DFT results

DFT-r2SCAN gives Mg3Zn2CdO6 in Pm (-1.6% axial strain in the [010] direction) a distance from Mg to its farthest first-shell neighbor of 2.001 Å and a mean lateral strain ε_lat of 0.553 %.
DFT-PBEsol gives Mg3Zn4S3Se4 in Imm2 a distance from Mg to its farthest first-shell neighbor of 2.542 Å.
DFT-PBE gives MgCd5S3Te3 in Pm (+1.2% (001) biaxial strain) a distance from Mg to its farthest first-shell neighbor of 2.887 Å and a strain along the (001) plane normal of -0.924 %.
DFT-r2SCAN gives MgCd3ZnTe5 in Cm (+2% biaxial strain in the (001) plane) a distance from Mg to its farthest first-shell neighbor of 2.812 Å and a strain along the (001) plane normal of -2.203 %.
DFT-r2SCAN gives MgCdZnO3 in Cm (+0.5% (001) biaxial strain) a distance from Mg to its farthest first-shell neighbor of 2.024 Å and a strain along the (001) plane normal of -0.597 %.